Computed values

SnMoTe4 (P-6m2)
functional: DFT (LDA)
remark: doubtful
density of states within about 0.4 eV of the Fermi level: 0.398 states/eV per atom

La$_{3}$NPBi (#11), neutral missing La atom (5-fold site), 24-atom cell
functional: DFT (LDA)
density of states within about 0.4 eV of the Fermi level: 0.528 states/eV per atom